Simulation summary

## Y3Au in Cmcm, no. 63
r2SCAN meta-GGA results
electronic density of states near the Fermi level (within about 0.2 eV): 1.385 states/eV per atom